Computed values

compound; symmetry; theory; result
H2ILiSe; Pmma; r2SCAN shifted to the HSE06 gap + SOC; "long-wavelength refractive index 1.95; electronic dielectric constant 3.78; refractive index at a wavelength of 589 nm 2.01; zero-frequency electronic birefringence Δn(0) 0.242; birefringence (λ = 589 nm) 0.283; Abbe number 22"
HfHo3Na3S8; R-3m; r2SCAN shifted to the HSE06 gap; "long-wavelength refractive index 2.27; electronic dielectric constant 5.14; refractive index at a wavelength of 589 nm 2.39; zero-frequency electronic birefringence Δn(0) 0.165; birefringence (λ = 589 nm) 0.212; Abbe number 13"
In2O5Si; Pnnm; r2SCAN shifted to the HSE06 gap; "long-wavelength refractive index 1.72; electronic dielectric constant 2.97; refractive index at a wavelength of 589 nm 1.75; zero-frequency electronic birefringence Δn(0) 0.023; birefringence (λ = 589 nm) 0.023; Abbe number 39"
Ba3CaTa2O9; P-3m1; r2SCAN shifted to the HSE06 gap; "long-wavelength refractive index 2.01; electronic dielectric constant 4.05; refractive index at a wavelength of 589 nm 2.05; zero-frequency electronic birefringence Δn(0) 0.020; birefringence (λ = 589 nm) 0.022; Abbe number 36"
Br7InNa2Pb2; Imm2; r2SCAN+rVV10 shifted to the HSE06 gap; "long-wavelength refractive index 2.10; electronic dielectric constant 4.42; refractive index at a wavelength of 589 nm 2.26; zero-frequency electronic birefringence Δn(0) 0.082; birefringence (λ = 589 nm) 0.158; direct absorption edge (α = 1 μm⁻¹) 2.68 eV"
C5H5NO3S; P2_1/c; r2SCAN+rVV10 shifted to the HSE06 gap; "long-wavelength refractive index 1.76; electronic dielectric constant 3.11; refractive index at a wavelength of 589 nm 1.80; zero-frequency electronic birefringence Δn(0) 0.228; birefringence (λ = 589 nm) 0.252; Abbe number 29"
C14H26Mo2N3NaO17; P1; r2SCAN+U+rVV10 shifted to the HSE06 gap; "long-wavelength refractive index 1.75; electronic dielectric constant 3.07; refractive index at a wavelength of 589 nm 1.80; zero-frequency electronic birefringence Δn(0) 0.105; birefringence (λ = 589 nm) 0.147; Abbe number 21"
V2SbO6; P42nm; r2SCAN+U shifted to the HSE06 gap; "long-wavelength refractive index 2.40; electronic dielectric constant 5.77; refractive index at a wavelength of 589 nm 2.39; zero-frequency electronic birefringence Δn(0) 0.032; birefringence (λ = 589 nm) 0.402; direct absorption edge (α = 1 μm⁻¹) 1.82 eV"
GaNaO3Rb2; C2/m; r2SCAN shifted to the HSE06 gap; "long-wavelength refractive index 1.69; electronic dielectric constant 2.86; refractive index at a wavelength of 589 nm 1.72; zero-frequency electronic birefringence Δn(0) 0.030; birefringence (λ = 589 nm) 0.032; Abbe number 35"
F6LiNiZn; P4_2nm; r2SCAN+U shifted to the HSE06 gap; "long-wavelength refractive index 1.69; electronic dielectric constant 2.86; refractive index at a wavelength of 589 nm 1.78; zero-frequency electronic birefringence Δn(0) 0.073; birefringence (λ = 589 nm) 0.124; Abbe number 6.6"
CrFO; Pmmn; r2SCAN+U+rVV10 shifted to the HSE06 gap; "long-wavelength refractive index 1.93; electronic dielectric constant 3.71; refractive index at a wavelength of 589 nm 1.97; zero-frequency electronic birefringence Δn(0) 0.229; birefringence (λ = 589 nm) 0.272; Abbe number 28"
C16H19OP; Pc; r2SCAN+rVV10 shifted to the HSE06 gap; "long-wavelength refractive index 1.74; electronic dielectric constant 3.01; refractive index at a wavelength of 589 nm 1.77; zero-frequency electronic birefringence Δn(0) 0.110; birefringence (λ = 589 nm) 0.121; Abbe number 27"